Calculated properties

langasite-type Ca₃Ga₃O₁₄Si₂Ta by BEEF-vdW => formation energy -2.72 eV/atom
MgOY₃ (Pm3̄m, #221), on the lattice of MgLa3O by LDA => N(E) within ~0.2 eV of E_F 0.681 states/eV per atom
chalcopyrite silver gallium telluride, +3% biaxial strain in the (110) plane by PBEsol => energy relative to the unstrained structure 13.34 meV atom⁻¹, half-trace of the in-plane stress tensor (compression negative) 2.345 GPa
Cs3AuBr2 (I4/mmm), on the lattice of Cs3AuI2 by PET-MAD-S 1.6+D3(BJ) (machine-learned potential) (remark: without LO-TO splitting) => highest Γ-point phonon frequency 68 cm⁻¹
scandium arsenate (ScAsO₄) (Pbcn, #60) by HISS => atomic volume 10.6 A^3/atom
BiCa₂I (R3̄m, #166) by r2SCAN => hole effective mass m_h* harmonically averaged over directions 0.431 m_e, arithmetic mean of the Voigt and Reuss shear moduli 14.82 GPa, Hill-averaged Young's modulus 37.33 GPa, elastic stiffness coefficient c11 51.47 GPa, elastic stiffness coefficient c12 17.57 GPa
RbY2InS4 (P-6m2), -2% biaxial strain in the (11-20) plane by r2SCAN (remark: without LO-TO splitting) => highest Γ-point phonon frequency 315 cm⁻¹
Hf₃S₅Se (R3, #146) by r2SCAN+D3(BJ) => m_e* 0.60 m_e
Ba₂InSr (P4/mmm, #123) by PBEsol => bulk modulus B 14 GPa
BrClF₄K₆ (C2/m, #12) by SevenNet-l3i5 (machine-learned potential) => bulk modulus B 19 GPa
titanium orthosilicate (TiSiO₄) (Cmmm, #65), at 10 GPa by vdW-DF3-opt1 => atomic volume 8.8 A^3/atom
K2RbScI6 (R3) by SevenNet-l3i5 (machine-learned potential) => elastic stiffness coefficient c44 3.61 GPa, Hill-averaged Poisson ratio 0.365, polycrystalline P-wave velocity 1.751 km/s, polycrystalline shear wave velocity 0.807 km/s, Debye temperature derived from elastic moduli 73.41 K
AgAl₃Ge₂Y₃ (P6̄2m, #189) by r2SCAN+SOC => theoretical electronic band gap 0.00 eV
ordered Mg₀.₂Cd₀.₈Se (I4̄, #82) by PBEsol (remark: without LO-TO splitting) => highest Γ-point phonon frequency 272 cm⁻¹
AgNaS (P6₃/mmc, #194) by LDA (remark: without LO-TO splitting) => highest Γ-point phonon frequency 236 cm⁻¹
In₂O₆SnSr (R3̄, #148) by MACE-MPA-0+D3(BJ) (machine-learned potential) => elastic stiffness coefficient c44 29.94 GPa, Hill-averaged Poisson ratio 0.284, polycrystalline P-wave velocity 5.202 km/s, polycrystalline shear wave velocity 2.859 km/s, Debye temperature derived from elastic moduli 378.3 K
CuTa₂V (P4₂/mmc, #131) by PBEsol => formation energy 0.15 eV/atom
HgBe3S2Se2 (Pmm2) by rSCAN => formation energy -0.81 eV/atom
Al₂As₄Ga₃P (R3m, #160), -0.8% uniaxial strain along [11-20] by HSE06 => mean lateral strain ε_lat 0.181 %
C₂LaNSc₂ (P3̄m1, #164) by MACE-MPA-0 (machine-learned potential) => elastic stiffness coefficient c44 66.52 GPa, Hill-averaged Poisson ratio 0.286, polycrystalline P-wave velocity 6.615 km/s, polycrystalline shear wave velocity 3.623 km/s, Debye temperature derived from elastic moduli 495.1 K
C₄CrNb₃ (Pm3̄m, #221), +1% biaxial strain in the (001) plane by HSE06 => N(E) within ~0.2 eV of E_F 0.256 states/eV per atom, spin polarization near the Fermi level -17.74 %, largest single-site spin moment (m_max) 2.534 μ_B, energy relative to the unstrained structure 4.499 meV atom⁻¹, half-trace of the in-plane stress tensor (compression negative) 6.614 GPa
HSe₂Ta (R3m, #160) by GW (G0W0@HSE06) => theoretical smallest direct gap 3.013 eV
C₆HfTa₄V (P3̄m1, #164) by HSE06 => atomic volume 10.9 A^3/atom
Cd4Cu4S7Se (P3m1) by PBEsol => formation energy -0.33 eV/atom